Formula  Symmetry  System  Functional  Remark  Result
Cd2 Mg1 S1 Te2  Cm  -  DFT-r2SCAN  doubtful  hole effective mass (harmonic mean over directions) 0.343 m_0
Cd1 Se2 Te1 Zn2  P3m1  -  DFT-HSE06  -  enthalpy of formation -0.74 eV atom⁻¹
ordered W0.5Mo0.5S0.5Se1.5  -  substitutional In impurity at the W site in a sheet, substitution level 1/6  DFT-PBEsol  doubtful  E_vac − EF 5.36 eV
Ag1 Au12 Zn3  P4/mmm  neutral interstitial Ag, 32-atom cell, μi = μi(pure element)  PET-MAD-S 1.6 (machine-learned potential)  -  ΔEf 2.09 eV
La2 Ni1 S1  Cmcm  (001)-oriented surface, slab thickness = 8.2 Å  HISS  -  E_vac − EF 2.64 eV
Cu1 Ge2 Mg3 Y3  P-62m  (10-10)-oriented surface, slab thickness = 6.2 Å  DFT-HSE06  doubtful: it includes the strain energy of another functional's geometry  surface energy 1.33 J/m^2
AuCu2Sn3  P63/mmc  Sb substituting for Sn (next to 3 Au and 3 Cu), 1 in 18  LAK  -  DOS near EF (about ±0.4 eV) 0.331 states/eV per atom
KLiPdCl6  P312  neutral Cl interstitial, 27-atom cell, from the pure elements  mBEEF  doubtful: it includes the strain energy of another functional's geometry  ΔEf 1.06 eV
Al2 As1 In3 N4  R3m  (11-20)-oriented surface, slab thickness = 7.0 Å  r²SCAN+SOC  -  theoretical minimum direct band gap 0.507 eV
PrBi2O4Br  P4/mmm  neutral O interstitial, 32-atom cell, from the pure elements  SevenNet-l3i5 (machine-learned potential)  -  ΔEf 1.21 eV
Sc5ZrRu6  Immm  (001) surface, 20.2 Å film  DFT (LDA)  doubtful: it includes the strain energy of another functional's geometry  surface energy 2.31 J/m^2
Al1 Ba1 O8 P2  P-3m1  -  optB88-vdW  -  theoretical electronic band gap 0.00 eV